DFT results

Compound  Space group  Case  Theory  Result
monoclinic Cs2BaCaZnSe4  Cm  +2% (010) biaxial strain  r2SCAN  E_strained − E_unstrained 2.662 meV/atom; mean in-plane normal stress in the tension-positive convention 0.561 GPa
delta-NbNi3  -  ε_[010] = -2%, uniaxial  PET-OMAD-S (machine-learned potential)  E_strained − E_unstrained 4.570 meV/atom; σ (uniaxial, tension positive) -6.294 GPa
hexagonal AgF  P63/mmc  +2.4% (0001) biaxial strain  r2SCAN  E_strained − E_unstrained 1.989 meV/atom; mean in-plane normal stress in the tension-positive convention 0.884 GPa
3C-SiC  F-43m  sheared by +2.25% between the [110] and [001] axes  LAK  E_strained − E_unstrained 4.125 meV/atom; tangential stress 5.996 GPa
monoclinic Ca2LaTaO6  C2/m  sheared by +1.12% between the [100] and [010] axes  r²SCAN+D3(BJ)+SOC  E_strained − E_unstrained 0.093 meV/atom; tangential stress 0.188 GPa
wurtzite ZnSe  P63mc  -1.5% (10-10) biaxial strain  r²SCAN+D4  E_strained − E_unstrained 3.859 meV/atom; mean in-plane normal stress in the tension-positive convention -1.849 GPa
B3 MgSe  -  sheared by +3.6% between the [001] and [110] axes  PET-MAD-S 1.6 (machine-learned potential)  E_strained − E_unstrained 2.899 meV/atom; tangential stress 0.954 GPa
rock-salt CaO  -  +1.6% equibiaxial strain in (111), other strain components zero  r2SCAN  E_strained − E_unstrained 6.070 meV/atom; mean in-plane normal stress in the tension-positive convention 4.276 GPa